Q: What does rev-vdW-DF2 give for WS₂ (4 layers, AbA/BaB/AcA/CaC polytype) (stacking sequence read from the bottom up, capital letters denote anions) (remark: not checked against measurements)?
A: The ⟨φ⟩_2 − ⟨φ⟩_1 (layer averages of the electrostatic potential at the atoms, numbered from the lowest layer) is 8.3 mV, the ⟨φ⟩_3 − ⟨φ⟩_2 (layer averages of the electrostatic potential at the atoms, numbered from the lowest layer) is -60.7 mV and the ⟨φ⟩_4 − ⟨φ⟩_3 (layer averages of the electrostatic potential at the atoms, numbered from the lowest layer) is -8.8 mV.

Task: estimate the rev-vdW-DF2 result for a 5-layer stack of GaS in AbbA CaaC AbbA CaaC AbbA stacking (stacking sequence read from the bottom up, capital letters denote anions) (remark: not checked against measurements).
Answer: ⟨φ⟩_2 − ⟨φ⟩_1 (layer averages of the electrostatic potential at the atoms, numbered from the lowest layer) 22.7 mV, ⟨φ⟩_3 − ⟨φ⟩_2 (layer averages of the electrostatic potential at the atoms, numbered from the lowest layer) -16.1 mV, ⟨φ⟩_4 − ⟨φ⟩_3 (layer averages of the electrostatic potential at the atoms, numbered from the lowest layer) 16.1 mV and ⟨φ⟩_5 − ⟨φ⟩_4 (layer averages of the electrostatic potential at the atoms, numbered from the lowest layer) -22.7 mV

Q: What does optB86b-vdW give for 5-layer WSe₂ with AbA BcB AbA CaC AbA stacking (stacking sequence read from the bottom up, capital letters denote anions) (remark: not checked against measurements)?
A: The ⟨φ⟩_2 − ⟨φ⟩_1 (layer averages of the electrostatic potential at the atoms, numbered from the lowest layer) is -39.3 mV, the ⟨φ⟩_3 − ⟨φ⟩_2 (layer averages of the electrostatic potential at the atoms, numbered from the lowest layer) is 49.1 mV, the ⟨φ⟩_4 − ⟨φ⟩_3 (layer averages of the electrostatic potential at the atoms, numbered from the lowest layer) is 49.4 mV and the ⟨φ⟩_5 − ⟨φ⟩_4 (layer averages of the electrostatic potential at the atoms, numbered from the lowest layer) is -57.2 mV.

Q: What does DFT (LDA) give for a 5-layer stack of BN in Ab Ba Ac Ca Ac stacking (sites lettered from the bottom, anions in capitals) (remark: not checked against measurements)?
A: The ⟨φ⟩_2 − ⟨φ⟩_1 (layer averages of the electrostatic potential at the atoms, numbered from the lowest layer) is 19.5 mV, the ⟨φ⟩_3 − ⟨φ⟩_2 (layer averages of the electrostatic potential at the atoms, numbered from the lowest layer) is 143.6 mV, the ⟨φ⟩_4 − ⟨φ⟩_3 (layer averages of the electrostatic potential at the atoms, numbered from the lowest layer) is 4.4 mV and the ⟨φ⟩_5 − ⟨φ⟩_4 (layer averages of the electrostatic potential at the atoms, numbered from the lowest layer) is -16.8 mV.